First-principles data

Calculations on Li_Ga–Li_Ga in beta-Ga₂O₃ (C2/m) (charge -1, spin 1/2, on the Ga site with 4 O at a mean 1.84 Å and the Ga site with 4 O at a mean 1.84 Å, about C2 symmetry, nucleus: Li with 4 O at 1.87 to 2.10 Å, part of the defect, 1.91 Å from the atom with the most spin, mean of 2 alike) with DFT-HSE06 yield a smallest-magnitude principal component of the ⁷Li HFC tensor of 1.71 MHz, an intermediate-magnitude principal value of the ⁷Li hyperfine tensor of -3.70 MHz and a largest-magnitude principal component of the ⁷Li HFC tensor of -4.75 MHz.